Calculated properties

With DFT (r2SCAN), we obtain for the (116) facet of Ir4Be3Si (No. 139) a surface formation energy of 2.77 J/m².
Calculations on Ga7Te10(01-12) (R32) on top of SiO2(01-11) (P3221) with r²SCAN+rVV10 with HSE06 band edges yield a VBO (film − the substrate) of 4.86 eV and a CBO (film − the substrate) of -1.52 eV.
With r²SCAN+rVV10, we obtain for P63/mmc Ru(10-10) on R-3m B6O(10-11), fit 2 (remark: this method failed a lab check: work of separation) a work of separation per unit area of 3.96 J/m².
With DFT (r2SCAN), we obtain for Ta2N3Cl (No. 12) an E_f of -1.25 eV per atom.
Calculations on Fm-3m MgO(100) on Fd-3m MgRh2O4(100) with r²SCAN+rVV10 yield a work of separation per unit area of 1.51 J/m², a smallest cross-interface atomic separation of 2.01 angstrom and a dipole potential step across the interface of -0.804 eV.
With r²SCAN+rVV10 with HSE06 band edges, we obtain for a TbHg(111) (Pm-3m)/AlN(10-10) (P63mc) stack, lattice match 2 (remark: this method failed a lab check: a barrier's change between two metals on one substrate; 4f levels left out) an n-type Schottky barrier height of 2.44 eV and a p-type Schottky barrier height of 3.21 eV.
Calculations on PtCoO2(01-12) (R-3m)/MgSb2O6(001) (P42/mnm), lattice match 2 with r²SCAN+rVV10 (remark: this method failed a lab check: work of separation) yield a work of separation per unit area of 1.83 J/m².
With r²SCAN+rVV10 with HSE06 band edges, we obtain for monolayer SnSe2 on Cu(111) (remark: this method failed a lab check: a barrier's change between two contacts, against spectra) an n-type Schottky barrier height of 0.0345 eV and a p-type Schottky barrier height of 1.40 eV.
With r²SCAN+rVV10 with HSE06 band edges, we obtain for a ZrH2(101) (I4/mmm)/InF3(01-12) (R-3c) stack (remark: this method failed a lab check: a barrier's change between two metals on one substrate) an n-type Schottky barrier height of -0.127 eV and a p-type Schottky barrier height of 6.56 eV.
Calculations on a Cu(110) (Fm-3m)/MgCl2(0001) (P-3m1) stack with r²SCAN+rVV10 with HSE06 band edges (remark: this method failed a lab check: a barrier's change between two metals on one substrate) yield an n-type Schottky barrier height of 1.69 eV and a p-type Schottky barrier height of 5.32 eV.
With r²SCAN+rVV10, we obtain for a stack of two ZrTiSe4 monolayers (remark: this method failed a lab check: work of separation) a separation energy per unit area of 0.312 J/m².
With DFT-PBEsol, we obtain for Ba11SnO12 (Cm) a shear modulus of elasticity of 30 GPa and a Young's modulus of 79 GPa.
With r²SCAN+rVV10 with HSE06 band edges, we obtain for SiGe(110) (F-43m) on top of Ba2NF(10-14) (R-3m) a VBO (film − the substrate) of 0.525 eV and a CBO (film − the substrate) of -0.305 eV.
With r²SCAN+rVV10 with HSE06 band edges, we obtain for P63/mmc Ti(0001) on P63/mmc GaSe(0001) (remark: this method failed a lab check: a barrier's change between two metals on one substrate) an n-type Schottky barrier height of 1.71 eV and a p-type Schottky barrier height of 0.0819 eV.
Calculations on the (112) facet of Zr3P (No. 63) with DFT (r2SCAN) yield a surface formation energy of 1.86 J/m².
With DFT (r2SCAN), we obtain for HfSi/a-ZrO2 (remark: a learned potential made the glass; this method failed a lab check: effective work function on HfO₂) an effective work function of 3.79 eV.